CaY2InN in P4/mmm / r2SCAN / shear modulus: 65.8 GPa / Young's modulus: 155 GPa / Poisson ratio: 0.18 / density: 5.10 g/cm³ / hydrostatic bulk modulus: 79.8 GPa / universal anisotropy index: 0.06
SrCaSn(PO4)2 in P21/m / r2SCAN / shear modulus: 15.6 GPa / Young's modulus: 41.4 GPa / Poisson ratio: 0.32 / density: 3.86 g/cm³ / hydrostatic bulk modulus: 31.5 GPa / universal anisotropy index: 8.5